Calculated properties

| crystal | case | theory | remark | quadrupole coupling C_Q of ⁶⁷Zn [MHz] | field-gradient asymmetry η |
|---|---|---|---|---|---|
| amorphous Ga-Zn oxide (Ga:Zn = 2:1) | Zn atom (bonded to 4 O; 3.69 Å from the defect) at an O vacancy (charge 0; the missing O was bonded to 2 Ga and 1 Zn; nearest metals Ga at 1.5 Å, Ga at 1.6 Å, Zn at 1.6 Å, Zn at 3.7 Å and Ga at 3.8 Å) | r2SCAN | such values missed their lab check; a learned potential made the glass | 26.8 | 0.36 |